Crystal & Symmetry & Method & Product of resistivity and electron mean free path along the least favourable axis [×10⁻¹⁶ Ω m²] & Spin polarization of the current [%] \\
\hline
Fe2PtCu & Pmmn & DFT-r2SCAN & 12.4 & 67 \\